DFT results

Q: What does r²SCAN+rVV10 give for C8H7CoN3OS2 (space group P-1, no. 2)?
A: The 3d orbital population per Co atom (occupied states) is 7.3, the normalized first moment of the occupied Co 3d projected density of states about the VBM is -2.12 eV, the 2p orbital population per C atom (occupied states) is 2.6, the normalized first moment of the occupied C 2p projected density of states about the VBM is -5.49 eV, the 2p orbital population per O atom (occupied states) is 4.6 and the normalized first moment of the occupied O 2p projected density of states about the VBM is -4.57 eV.

Q: What does r2SCAN meta-GGA give for Hf2TaIn (space group P4/mmm, no. 123)?
A: The average net Bader charge per Hf atom is 0.88 e, the average net Bader charge per Ta atom is -0.78 e and the average net Bader charge per In atom is -0.98 e.